Computed values

* OH-terminated amorphous SiO2 (4.1 OH nm⁻²), reaction O-H* + O-GeMe3* → (O)2GeMe2* + CH4 (later ligand exchange; following O-H* + GeMe4 → O-GeMe3* + CH4; the grafted Ge is bonded to one O of the surface), 1.45 nm² cell: transition-state theory on HSE06-D3(BJ)//r2SCAN+rVV10 with a ωB97M-V cluster correction (remark: r2SCAN+rVV10 missed its lab check on barriers; one patch of a glass that a learned potential made) log10 of the barrier-crossing rate constant (k in s⁻¹) at 100 °C -18.4, log10 of the barrier-crossing rate constant (k in s⁻¹) at 200 °C -12.0, log10 of the barrier-crossing rate constant (k in s⁻¹) at 300 °C -7.8, log10 of the barrier-crossing rate constant (k in s⁻¹) at 400 °C -4.9
* bare monoclinic HfO2(001), surface O atom (bonded to 2 Hf, and to C of the adsorbate; 0.1 Å above the adsorbate-free surface's top heavy atom; O-Hf 2.17 to 2.30 Å, O-adsorbate C 1.31 Å) beside reacted hexafluorobutadiene (split into C4F4 (on Hf and O) and 2 × F (on Hf)), coverage 0.95 per nm²: PBEsol ΔSCF on r2SCAN+rVV10 geometries (remark: its lab check passed, but had no case like this; the surface is metastable, as it has a lower form; other products may be lower) O 1s core ionization energy (relative to the vacuum level of the surface with no adsorbate, calibrated using one experimental peak) 538.08 eV, O 1s chemical shift referenced to the substrate's own O 1s line 1.89 eV